HSE06 on r²SCAN geometries predicts that an In atom (bonded to 5 O; to 4 O without the defect; 3.76 Å from the defect) at interstitial H (charge -1; as H on metal; nearest metals Zn at 1.6 Å, In at 2.1 Å, Ga at 2.7 Å, In at 2.8 Å and In at 3.3 Å) in amorphous In-Ga-Zn oxide (In:Ga:Zn = 2:2:1) (remark: such values missed their lab check, which had only other elements; a learned potential made the glass; usually not the lowest form at this charge; includes a lasting rearrangement of the glass) has a ¹¹⁵In NMR quadrupolar coupling parameter C_Q of 198 MHz. r²SCAN+rVV10 gives a free-standing (101) slab of tetragonal (P42/nmc) Hf0.5Zr0.5O2 with 5 cation layers (Miller indices referred to a 3.6 × 3.6 × 5.2 Å cell, alternating Hf and Zr planes, under +3% biaxial strain, clean surfaces) (remark: not checked against measurements; it may have no barrier to the lower form; only metastable) an average bond length d_avg of O coordinated to 2 metal atoms at the surface with positive polarization charge of 2.03 Å, an avg. Bader charge of O (CN = 2, +P surface) of -1.28 e, an average bond length d_avg of O coordinated to 3 metal atoms at the surface with positive polarization charge of 2.18 Å, an avg. Bader charge of O (CN = 3, +P surface) of -1.34 e, an average bond length d_avg of O coordinated to 4 metal atoms at the surface with positive polarization charge of 2.23 Å and an avg. Bader charge of O (CN = 4, +P surface) of -1.34 e. r2SCAN gives a Li interstitial defect in CoSi2 (space group Fm-3m) a q_Bader(Li) of 0.83 e, an atomic magnetic moment of lithium of 0.0 μB, a relaxation volume of 4.7 Å^3, a minimum Li-Si distance of 2.39 Å and a minimum Li-Co distance of 2.63 Å. PBE0-D3(BJ) predicts that the gas-phase reaction SnH3Me → SnH3 + Me has a length of the Sn-C bond to the dissociating ligand before dissociation of 2.140 Å, a total Mayer-Wiberg bond order to the leaving ligand of 0.93, a relaxed force constant of the breaking bond of 218 N/m, an atoms-in-molecules (AIM) charge on the leaving ligand in the reactant of -0.36 e and a ΔE_elec for dissociation into unrelaxed fragments of 328 kJ/mol. HSE06 on r²SCAN geometries predicts that a Zn atom (bonded to 4 O; 3.06 Å from the defect) at an O vacancy holding one H (charge -1; as H on metal; the missing O was bonded to 1 In and 2 Ga; nearest metals Ga at 1.8 Å, Ga at 2.0 Å, Ga at 2.8 Å, In at 3.0 Å and Zn at 3.3 Å) in amorphous multicomponent oxide with In, Ga and Zn cations in a mole ratio of 1:3:2 (remark: such values missed their lab check; a learned potential made the glass; metals trap two of the electrons, and in HSE06 such forms are almost never as stable as charge +1; includes a lasting rearrangement of the glass) has a ⁶⁷Zn quadrupolar coupling constant C_Q of 20.1 MHz. ωB97M-V/C-PCM//B3LYP-D4 gives the aqueous reaction H2O + H8O13Si8 (SMILES O[Si]12O[SiH]3O[SiH]4O[SiH]5O[SiH](O3)O[SiH](O[SiH](O5)O[SiH](O4)O1)O2) → H10O14Si8 (SMILES O[SiH]1O[SiH]2O[SiH]3O[SiH](O1)O[SiH]1O[SiH](O3)O[SiH](O2)O[Si](O)(O)O1) (pure water as a continuum only, non-dissociated solutes at 1 mol/L) (remark: checked against only a few measurements) a ΔG of reaction (25 °C) of 21.6 kJ/mol. HSE06 ΔSCF on r²SCAN geometries gives an In atom (neighbours O at 2.07, 2.07, 2.11, 2.16 and 2.36 Å; nearest metal Zn at 3.11 Å; 2.34 Å from the defect) at an O vacancy (charge +2; the missing O was bonded to 4 In; nearest metals In at 2.0 Å, In at 2.1 Å, In at 2.3 Å, In at 2.6 Å and In at 3.4 Å) in a-In-Zn-O (cation ratio In:Zn = 2:1) (remark: not checked against measurements; a learned potential made the glass; without the cell's charged background, about 0.2 eV higher per unit of positive charge) an In 3d binding energy relative to the average for indium in the defect-free film of 0.21 eV. RPBE gives the [001] symmetric tilt Σ25(430) grain boundary in fcc-Ag (remark: the same calculation in r2SCAN missed its lab check; may depend on the cell's size) a grain boundary energy per unit area of 0.338 J m-2. r²SCAN+rVV10 gives Sc,Nb-codoped polar orthorhombic HfO2 (Pca2₁) with 6.25% Sc and 6.25% Nb on the cation sites (0 GPa, Hf28Sc2Nb2O64 quasirandom supercell, single configuration) a mean static k value at fixed strain of 22.0, a static dielectric constant along the long a axis at fixed strain of 19.6, a clamped static relative permittivity along b of 23.9 and a low-frequency dielectric constant along [001], the polar axis, at constant strain of 22.4. transition-state theory on rev-vdW-DF2//r²SCAN+rVV10 gives the reaction [C2H3O2]* + Zr(NMe2)4 → NMe2* + [C2H3O2]Zr(NMe2)3* (Zr(NMe2)4 = tetrakis(dimethylamido)zirconium) at a full inhibitor layer of acetic acid (bound by AcOH + OH* → C2H3O2* + H2O; 4.5 per nm²), less one molecule per cell, on hydroxylated m-ZrO2(-111) slab carrying 4.5 bridging OH per nm² (10 Pa gas pressure, 1.33 nm² cell) (remark: not checked against measurements; from a constrained structure, not a true saddle; the constraint may raise the top; with estimated vibrations) a log10(k/s⁻¹) from the adsorbed state at 250 °C of 0.8. HISS gives interstitial oxygen in low-density amorphous InGaZnO4 (5.24 g/cm³) (local structure when q = 0: peroxide unit, one O bound to Ga/In at 1.93/2.28 Å, the other to Zn/In at 1.96/2.22 Å) (remark: a learned potential made the glass; not checked against measurements, and a related check on crystals missed; a single hole may be bound too weakly; one site in one model; a lower form of another sort isn't counted) a (-1/0) charge transition level below the CBM of 0.98 eV, a (-2/-1) charge transition level below the CBM of 1.54 eV, a (-1/0) charge transition level above the VBM of 2.31 eV and a (-2/-1) charge transition level above the VBM of 1.74 eV. HSE06 on r²SCAN geometries (VASP) gives Sb on In's site at the intrinsic stacking fault on (111) in InSb (space group F-43m) (charge 0) (remark: not checked against measurements; the reference site may not be converged) a segregation energy at the site closest to the fault plane (negative = bound) of -0.055 eV. a collision-limit estimate on ωB97M-V//PBE0-D3(BJ) gives the gas-phase reaction Pd(EtCp)2 → Pd(EtCp) + EtCp (remark: not checked against measurements; a ground state's spin is unsure) a common logarithm of an upper bound on the high-pressure-limit rate constant in s⁻¹ at 200 °C of -5.4, a common logarithm of an upper bound on the high-pressure-limit rate constant in s⁻¹ at 300 °C of -0.9 and a common logarithm of an upper bound on the high-pressure-limit rate constant in s⁻¹ at 400 °C of 2.2. r²SCAN with semicore states predicts that an In atom (bonded to 5 O at 2.07 to 2.23 Å) in amorphous multicomponent oxide with In, Ga and Zn cations in a mole ratio of 4:2:3 (melt-quench model no. 2, without defects) (remark: such values missed their lab check, which had only other elements; a learned potential made the glass; the sign means little, as η is near 1) has a ¹¹⁵In NMR quadrupolar coupling parameter C_Q of 181 MHz. HISS gives V_O + N near the interface of a-SiO2 on a-InGaZnO4 (1.2 Å from interface 2 on the amorphous InGaZnO4 side) (remark: one site in one model; includes a wider rearrangement of the stack; a lower structure may be missing; not checked against measurements) a passivation reaction energy referenced to N2 molecules, with the Fermi level at mid-gap of amorphous InGaZnO4 (negative = exothermic) of 2.82 eV and an energy change on passivation from NH3, evolving 3/2 H2, with the Fermi level at midgap of amorphous InGaZnO4 (exothermic < 0) of 4.05 eV. r²SCAN+rVV10//rev-vdW-DF2 gives the decomposition of the MoH adsorbate to Mo and H adatoms on molybdenum (111) (remark: this method puts whole depositions too far uphill) a reaction energy at infinite separation of the adsorbed species of 0.08 eV. r2SCAN gives a freestanding NW (wire axis ∥ [110], D = 0.43 nm) of ZrN (space group Fm-3m) (wire stoichiometry Zr2N2, 4 atoms in the 1D unit cell) (remark: magnetic here, unlike the bulk, perhaps spuriously) a maximum atomic magnetic moment of 0.31 μB, a minimum local magnetic moment (negative if antiparallel to the largest) of -0.02 μB and a sum of local magnetic moments per 4-atom cell of 0.58 μB. transition-state theory on rev-vdW-DF2//r²SCAN+rVV10 gives the reaction O-H* + HfI4 → O-HfI3* + HI on amorphous WO3 slab with a surface OH density of 4.1 per nm², modeling the native oxide on tungsten (10 Pa gas pressure, 1.46 nm² cell) (remark: not checked against measurements; one patch of a glass that a learned potential made) an Arrhenius activation energy for product desorption into the gas phase at 250 °C of 0.24 eV and a log10 of the desorption rate constant of the gaseous product in s⁻¹ at 250 °C of 12.2. r²SCAN with a full core hole gives an O atom (neighbours Zn at 1.94 Å (which has 4 O), Zn at 2.05 Å (4 O), In at 2.15 Å (6 O), In at 2.21 Å (5 O)) in amorphous multicomponent oxide with In, Ga and Zn cations in a mole ratio of 2:1:2 (defect-free, melt-quenched sample 4, broadened by 1 eV, energy scale aligned to the experimental peak of ZnO) (remark: such values missed their lab check; a learned potential made the glass) an O K-edge absorption onset at a cross section of 0.25 Mb of 531.76 eV, an O K-edge XAS centroid (528–548 eV) of 538.45 eV, an energy of the 1st of 2 peaks in the oxygen K-edge X-ray absorption spectrum of 533.4 eV and a photon energy of O K-edge absorption peak 2 of 2 of 536.2 eV. PBE0-D3(BJ) gives the gas-phase reaction PdCp(allyl) + H2O → PdCp(OH) + propene a size of the imaginary frequency along the reaction coordinate at the transition state of 1255 cm^-1, a TS O-H bond distance (cleaving bond) of 1.267 Å, a TS Pd-C bond distance (cleaving bond) of 3.281 Å, a forming C-H bond length in the transition state of 1.333 Å and a forming Pd-O bond length in the transition state of 2.049 Å. a mean-field microkinetic model on rev-vdW-DF2 (worse than guessing on published processes) predicts that AB-type thermal ALD of Rh on the Rh(111) surface (A = Rh(hfac)(CO)2, B = H2) (doses: 10 Pa for 2 s then 100 Pa for 10 s, with 5 s purges, hfac: hexafluoroacetylacetonate) (remark: this model missed its lab check; the model has no sink for the precursor's carbon, so any that stays limits growth; the precursor may go on decomposing, so the real window may end far lower; the film may be impure; the window has gaps) has a lower limit of the ALD temperature window (scanned from 50 to 400 °C) of 150 °C. r²SCAN molecular dynamics predicts that one impact of a neutral 25 eV Ar atom on clean W(110) surface (impact along the surface normal, target point offset 0.1 Å from the highest W, lateral distances 0.10 Å to top W and 1.48 Å to subsurface W (2.1 Å deep), substrate temperature 0 K) (remark: not checked against measurements; one trajectory, not a mean) has a number of slab bonds that remain broken of 0.00. optB88-vdW//rev-vdW-DF2 predicts that the reaction Ir(acac)(CO)2(g) + 6 O2(g) → Ir(s) + 7 CO2(g) + 3/2 H2(g) + 2 H2O(g) (acac: acetylacetonate) (remark: this method missed its lab check, putting depositions too far uphill) has a reaction energy from total electronic energies of -24.83 eV, a reaction free energy at 200 °C with each gas at 1 bar of -26.88 eV, a reaction free energy at 300 °C with each gas at 1 bar of -27.27 eV and a reaction free energy at 400 °C with each gas at 1 bar of -27.67 eV. optB88-vdW//rev-vdW-DF2 predicts that breakdown of CHCHCCHC already adsorbed on cobalt (0001) into CHCCHC* and CH* (remark: not checked against measurements) has a reaction energy at infinite separation of the adsorbed species of 0.16 eV.